DFT results

Compound  Case  Method  Remark  Enthalpy relative to the separated reactants at 298 K [kJ/mol]
initial complex formed between HfI4 and N2H4 in the gas phase before protolytic cleavage to Hf(NH2NH)I3 and HI  calculated as a singlet  ωB97M-V//ωB97X-D3(BJ)  not checked against measurements  -119.7
product complex of the gas-phase oxygen transfer Ir(MeCp) + N2O → IrO(MeCp) + N2  triplet state  PBE0-D3(BJ)//ωB97X-D3(BJ)  not checked against measurements; strong spin-orbit coupling is left out  -346.1
an intermediate of the gas-phase ligand exchange Pt(CH3)3Cp + AlH3 → PtH(CH3)3 + AlH2Cp  singlet, with both the old and the new bonds  PW6B95-D3(BJ)//ωB97X-D3(BJ)  not checked against measurements  -126.2
the reactant complex of the gas-phase ligand exchange MoO2Br2 + BH3 → MoH(O)2Br + BH2Br  singlet  PBE0-D3(BJ)//ωB97X-D3(BJ)  not checked against measurements  -95.7
reactant complex (RC) of the oxidative addition Co(CO)2(NO)(g) + CH3OH(g) → CoH(CH3O)(CO)2(NO)(g)  calculated as a singlet  PBE0-D3(BJ)//ωB97X-D3(BJ)  not checked against measurements; spin-contaminated  -58.8
the reactant complex of the gas-phase protolysis IrCl3 + HI → IrCl2I + HCl  triplet  PBE0-D3(BJ)//ωB97X-D3(BJ)  not checked against measurements; strong spin-orbit coupling is left out  -77.8
reactant complex of the gas-phase ligand exchange Cu(Me-amd) + SiH2Cl2 → CuCl + SiH2ClN(C(CH3)(NCH3))(CH3)  singlet; Me-amd: N,N'-dimethylacetamidinate  ωB97M-V//ωB97X-D3(BJ)  not checked against measurements  -82.2
pre-reaction complex in the gas-phase reaction of HfI4 with Si(OCH3)(OSiH3)3 to give Hf(OSi(OSiH3)3)I3 and CH3I  singlet; second reactant: a molecular model of a methoxy group; surface modeled: silica  PW6B95-D3(BJ)//ωB97X-D3(BJ)  not checked against measurements  -110.7